DFT results

Within r2SCAN, substitutional Cu on the Al site at the Al3Sc(111)/Ti(0001) coincidence interface (most stable site, 1 solute atom per 0.87 nm² of interface area, commensurate at 1:4 surface cells, rotation 0°, ε(Ti) = -1.6% and -1.6%) (remark: an idealized interface, with no sites tried inside the Ti) is found to have a minimum Cu-Al distance from the solute of 2.78 Å, a minimum Cu-Sc distance from the solute of 2.83 Å and a V_Voronoi of the Cu solute of 16.5 Å³.